Task: estimate the DFT (PBE) result for BaPBr (space group Cmcm).
Answer: V/N 31.5 A^3/atom

Task: estimate the r2SCAN+U result for cubic LiNi₃O₄ (space group No. 214).
Answer: V/N 8.8 A^3/atom

Task: estimate the r2SCAN meta-GGA result for tetragonal PdS₈V₄ (space group No. 119).
Answer: total magnetic moment per atom 0.47 Bohr magnetons per atom

Task: estimate the DFT (PBE) result for cubic Co₂TcTi (space group No. 225).
Answer: V/N 13.2 A^3/atom